Calculated properties

formula & symmetry & functional & result \\
\hline
cubic In1 Mn1 Pd2 & No. 225 & r²SCAN & mass density 9.80 g/cm³; energy above the convex hull of competing phases -4 meV atom⁻¹; energy of cohesion 4.02 eV/atom; N(E$_F$) 0.41 per eV per atom \\
orthorhombic Br2 F2 Nb1 & No. 71 & r²SCAN+rVV10 & mass density 4.54 g/cm³; energy above the convex hull of competing phases -13 meV atom⁻¹; energy of cohesion 4.49 eV/atom \\
trigonal Be2 Ca1 P2 & No. 164 & r²SCAN+rVV10 & mass density 2.50 g/cm³; energy above the convex hull of competing phases -125 meV atom⁻¹; energy of cohesion 4.29 eV/atom \\
trigonal Cl6 Mg3 Tl2 & No. 164 & r²SCAN+rVV10 & mass density 4.31 g/cm³; energy above the convex hull of competing phases 59 meV atom⁻¹; energy of cohesion 3.40 eV/atom; N(E$_F$) 0.17 per eV per atom \\
rhombohedral As2 Au3 K1 Rb2 & No. 166 & r²SCAN+rVV10 & mass density 6.86 g/cm³; energy above the convex hull of competing phases 27 meV atom⁻¹; energy of cohesion 3.04 eV/atom \\
Bi2InPSe3 & P3m1 & rev-vdW-DF2 & mass density 7.07 g/cm³ \\
orthorhombic Ba2 O7 Ta2 & No. 63 & r²SCAN+rVV10 & mass density 7.77 g/cm³; energy above the convex hull of competing phases 20 meV atom⁻¹; energy of cohesion 7.08 eV/atom \\
CdI2-type GeI2 & P-3m1 & r²SCAN+D4 & mass density 4.99 g/cm³; energy above the convex hull of competing phases -27 meV atom⁻¹ \\
hexagonal Ca1 Cl6 Pb2 & No. 189 & r²SCAN+rVV10 & mass density 5.17 g/cm³; energy above the convex hull of competing phases 16 meV atom⁻¹; energy of cohesion 3.71 eV/atom \\
cubic Nb1 Pd1 Zn2 & No. 225 & r²SCAN & mass density 9.20 g/cm³; energy above the convex hull of competing phases 256 meV atom⁻¹; energy of cohesion 3.51 eV/atom; N(E$_F$) 0.60 per eV per atom \\
monoclinic N5 Sc3 Ti2 & No. 12 & r²SCAN & mass density 4.76 g/cm³; energy above the convex hull of competing phases 7 meV atom⁻¹; energy of cohesion 6.62 eV/atom; N(E$_F$) 0.27 per eV per atom \\
orthorhombic As1 Ni1 P2 Si2 & No. 44 & r²SCAN & mass density 3.88 g/cm³; energy of cohesion 4.18 eV/atom; N(E$_F$) 0.202 per eV per atom \\
rocksalt-derived Mg$_2$NbN$_3$ & No. 12 & r²SCAN & mass density 4.88 g/cm³; energy above the convex hull of competing phases 18 meV atom⁻¹; energy of cohesion 5.26 eV/atom \\
tetragonal rhodium vanadate & No. 109 & r²SCAN & mass density 5.96 g/cm³; energy above the convex hull of competing phases 18 meV atom⁻¹; energy of cohesion 5.41 eV/atom \\
BaMg2CoH8 & P-3m1 & r²SCAN+rVV10 & mass density 3.47 g/cm³; energy above the convex hull of competing phases -9 meV atom⁻¹; energy of cohesion 2.88 eV/atom; N(E$_F$) 0.14 per eV per atom \\
NH4AgCl4 & P-4 & vdW-DF-cx & mass density 2.38 g/cm³ \\
monoclinic Al11 Nb2 W2 & No. 12 & PBE & mass density 6.03 g/cm³; energy above the convex hull of competing phases 24 meV atom⁻¹; energy of cohesion 4.84 eV/atom; N(E$_F$) 0.46 per eV per atom \\
tetragonal Cs1 Fe1 O2 & No. 122 & r²SCAN+U & mass density 4.94 g/cm³; energy above the convex hull of competing phases -107 meV atom⁻¹ \\
Mg2PtTe2I4 & P-3m1 & vdW-DF3-opt2 & mass density 5.90 g/cm³; energy above the convex hull of competing phases 31 meV atom⁻¹ \\
Hg3SnF6 & R-3 & r²SCAN+rVV10 & mass density 8.10 g/cm³; energy of cohesion 3.04 eV/atom \\
rhombohedral perovskite cesium germanium iodide & - & r²SCAN+rVV10 & mass density 4.63 g/cm³; energy above the convex hull of competing phases -14 meV atom⁻¹; energy of cohesion 2.77 eV/atom \\
CsCuTeO3 & C2/m & r²SCAN & mass density 4.76 g/cm³; energy above the convex hull of competing phases 52 meV atom⁻¹; energy of cohesion 3.73 eV/atom \\
hexagonal Al1 B6 Sc2 & No. 191 & r²SCAN & mass density 3.55 g/cm³; energy above the convex hull of competing phases 71 meV atom⁻¹; energy of cohesion 6.04 eV/atom; N(E$_F$) 0.23 per eV per atom \\
hexagonal B1 Ge3 Zr5 & No. 193 & r²SCAN & mass density 7.01 g/cm³; energy above the convex hull of competing phases 20 meV atom⁻¹; energy of cohesion 6.05 eV/atom; N(E$_F$) 0.54 per eV per atom \\